When substitutional Ta on the Hf site in orthorhombic-I HfO₂ in Pbca is calculated with r2SCAN with HSE06 band edges, the unpaired electrons (charge +1) is 0.00, the unpaired electrons (charge 0) is 1 and the unpaired electrons (charge -1) is 2.
When a B-site vacancy in Tm₄O₇BCl in P2₁/c is calculated with r2SCAN with HSE06 band edges, the unpaired electrons (charge +2) is 1, the unpaired electrons (charge +1) is 0.00, the unpaired electrons (charge 0) is 1, the unpaired electrons (charge -1) is 0.00 and the unpaired electrons (charge -3) is 0.00.
When a native Cl interstitial in TaI₂Cl₃ in P-1 is calculated with r2SCAN+rVV10 with HSE06 band edges, the unpaired electrons (charge +1) is 0.00, the unpaired electrons (charge 0) is 1 and the unpaired electrons (charge -1) is 0.00.
We ran r2SCAN with HSE06 band edges on a S-site vacancy in spinel MgY₂S₄ (remark: further charges may be stable) and found that its unpaired electrons (charge +2) is 0.00, its unpaired electrons (charge +1) is 1 and its unpaired electrons (charge 0) is 0.00.
We ran r2SCAN+rVV10 with HSE06 band edges on Se vacancy in CsTmZnSe3 in Cmcm (site 8f at 0 0.38 0.56) (remark: further charges may be stable) and found that its unpaired electrons (charge +2) is 0.00, its unpaired electrons (charge +1) is 1 and its unpaired electrons (charge 0) is 0.00.
We ran r2SCAN with HSE06 band edges on a Pt-site vacancy in PtLa₂BaO₅ in P4/mbm (remark: further charges may be stable) and found that its unpaired electrons (charge +2) is 0.00, its unpaired electrons (charge -1) is 1 and its unpaired electrons (charge -2) is 0.00.
When substitutional Sb on the Sn site in SrSn₂Cl₆·5H₂O in C2/c is calculated with r2SCAN+rVV10 with HSE06 band edges, the unpaired electrons (charge +1) is 0.00, the unpaired electrons (charge -1) is 0.00, the unpaired electrons (charge -2) is 1 and the unpaired electrons (charge -3) is 0.00.
When S on P's site in BaP8 in P-1 (site 2i at 0.1 0.38 0.67) is calculated with r2SCAN with HSE06 band edges, the unpaired electrons (charge +1) is 0.00, the unpaired electrons (charge 0) is 1 and the unpaired electrons (charge -1) is 0.00.
When substitutional S on the Cl site in AuAgCl₄ in C2/c (on the 8f position with (x, y, z) = (0.12, 0.02, 0.41)) is calculated with r2SCAN+rVV10 with HSE06 band edges, the unpaired electrons (charge +1) is 2, the unpaired electrons (charge 0) is 1 and the unpaired electrons (charge -1) is 0.00.
When a Ba-site vacancy in SnBaSi₃O₉ in P-6c2 is calculated with r2SCAN with HSE06 band edges (remark: further charges may be stable), the unpaired electrons (charge -1) is 1 and the unpaired electrons (charge -2) is 0.00.
When N on O's site in Ca2MgWO6 in P21/c (site 4e at 0.26 0.72 0.45) is calculated with r2SCAN with HSE06 band edges (remark: further charges may be stable), the unpaired electrons (charge +3) is 0.00, the unpaired electrons (charge +2) is 1, the unpaired electrons (charge 0) is 1 and the unpaired electrons (charge -1) is 0.00.
We ran r2SCAN+rVV10 with HSE06 band edges on substitutional N on the S site in CdHgS₂ in Pna2₁ (Wyck. 4a, frac. coords. 0.08 0.62 0.63) and found that its unpaired electrons (charge +3) is 2, its unpaired electrons (charge +2) is 1, its unpaired electrons (charge +1) is 0.00 and its unpaired electrons (charge -1) is 0.00.
When a Si antisite on the Cu site in CdCu₂SiSe₄ in Pmn2₁ is calculated with r2SCAN with HSE06 band edges (remark: further charges may be stable), the unpaired electrons (charge +3) is 0.00, the unpaired electrons (charge +1) is 0.00 and the unpaired electrons (charge 0) is 1.
When substitutional N on the S site in Pd₃P₂S₈ in P-3m1 (6i Wyckoff site with reduced coordinates (0.18, 0.82, 0.19)) is calculated with r2SCAN+rVV10 with HSE06 band edges, the unpaired electrons (charge +1) is 0.00, the unpaired electrons (charge 0) is 1 and the unpaired electrons (charge -1) is 0.00.
When interstitial P in chalcopyrite ZnGeP2 in I-42d is calculated with r2SCAN with HSE06 band edges, the unpaired electrons (charge +1) is 0.00, the unpaired electrons (charge 0) is 1 and the unpaired electrons (charge -1) is 0.00.
We ran r2SCAN with HSE06 band edges on substitutional Nb on the W site in WSr₃N₄ in Pmn2₁ and found that its unpaired electrons (charge +2) is 1, its unpaired electrons (charge 0) is 1 and its unpaired electrons (charge -1) is 0.00.
We ran r2SCAN+rVV10 with HSE06 band edges on Mn on Sr's site in Ba3Sr3Sb2N2 in P63/mmc (remark: further charges may be stable) and found that its unpaired electrons (charge +2) is 3, its unpaired electrons (charge +1) is 4 and its unpaired electrons (charge 0) is 5.
We ran r2SCAN with HSE06 band edges on a native F interstitial in TiBaF₆ in R-3m and found that its unpaired electrons (charge +1) is 0.00, its unpaired electrons (charge 0) is 1 and its unpaired electrons (charge -1) is 0.00.
We ran r2SCAN with HSE06 band edges on substitutional N on the O site in ZrP₂O₇ in Pnnm (2c site (0, 0.5, 0)) (remark: The perfect crystal gains by a distortion that a defect or a carrier set off in another calculation, so it is probably unstable at 0 K, and these numbers are for the undistorted form) and found that its unpaired electrons (charge +1) is 2, its unpaired electrons (charge 0) is 1 and its unpaired electrons (charge -1) is 0.00.
We ran r2SCAN with HSE06 band edges on substitutional Al on the Ti site in Ti₃O₃N₂ in Cm (Wyck. 2a, frac. coords. 0 0 0) (remark: further charges may be stable) and found that its unpaired electrons (charge 0) is 1 and its unpaired electrons (charge -1) is 0.00.
We ran r2SCAN with HSE06 band edges on substitutional La on the Sr site in Mg₂SrN₂ in P-3m1 (remark: further charges may be stable) and found that its unpaired electrons (charge +1) is 0.00 and its unpaired electrons (charge 0) is 1.
We ran r2SCAN with HSE06 band edges on substitutional Li on the Zn site in GaZn₂PN₄ in I-4 (2c site (0, 0.5, 0.25)) (remark: further charges may be stable) and found that its unpaired electrons (charge 0) is 1 and its unpaired electrons (charge -1) is 0.00.
When substitutional Cr on the Ca site in CaSrSi in Pnma is calculated with r2SCAN with HSE06 band edges, the unpaired electrons (charge +2) is 2, the unpaired electrons (charge +1) is 3, the unpaired electrons (charge 0) is 4 and the unpaired electrons (charge -1) is 5.
We ran r2SCAN with HSE06 band edges on Ca vacancy in Ca2HfO4 in Pbam and found that its unpaired electrons (charge +2) is 0.00, its unpaired electrons (charge +1) is 1, its unpaired electrons (charge 0) is 0.00, its unpaired electrons (charge -1) is 1 and its unpaired electrons (charge -2) is 0.00.
When substitutional Sb on the Sn site in SnCu₂BaS₄ in P3₁21 is calculated with r2SCAN with HSE06 band edges, the unpaired electrons (charge +1) is 0.00, the unpaired electrons (charge 0) is 1 and the unpaired electrons (charge -1) is 0.00.
When a Sr antisite on the Sn site in tetragonal perovskite SnSrO₃ is calculated with r2SCAN with HSE06 band edges (remark: further charges may be stable), the unpaired electrons (charge 0) is 0.00, the unpaired electrons (charge -1) is 1 and the unpaired electrons (charge -2) is 0.00.
When a Si-site vacancy in MgSrBaSi₂O₇ in P2₁ (Wyck. 2a, frac. coords. 0.44 0.47 0.6) is calculated with r2SCAN with HSE06 band edges, the unpaired electrons (charge +2) is 0.00, the unpaired electrons (charge +1) is 1, the unpaired electrons (charge 0) is 0.00, the unpaired electrons (charge -1) is 1, the unpaired electrons (charge -2) is 0.00 and the unpaired electrons (charge -3) is 1.
We ran r2SCAN+rVV10 with HSE06 band edges on N on S's site in BaTb2S4 in Pnma (site 4c at 0.08 0.25 0.58) (remark: further charges may be stable) and found that its unpaired electrons (charge +2) is 1 and its unpaired electrons (charge -1) is 0.00.
We ran r2SCAN with HSE06 band edges on an interstitial H atom in Ca₂Sb₂O₇ in Imma (remark: further charges may be stable) and found that its unpaired electrons (charge +1) is 0.00 and its unpaired electrons (charge 0) is 1.
We ran r2SCAN with HSE06 band edges on substitutional Mn on the Mg site in MgCu₂SiSeS₃ in Cm (remark: Its formation energy is below zero at every Fermi level, so either the crystal takes up this defect in bulk, or a competing phase that would limit it isn't listed) and found that its unpaired electrons (charge 0) is 5.
We ran r2SCAN+rVV10 with HSE06 band edges on a C-site vacancy in RuC₄O₄ in Ibam (8j site at (0.26, 0.94, 0)) and found that its unpaired electrons (charge 0) is 0.00, its unpaired electrons (charge -1) is 1 and its unpaired electrons (charge -2) is 0.00.
When substitutional Li on the Sr site in ZrSr₆O₈ in Fm-3m is calculated with r2SCAN with HSE06 band edges, the unpaired electrons (charge +1) is 0.00, the unpaired electrons (charge 0) is 1 and the unpaired electrons (charge -1) is 0.00.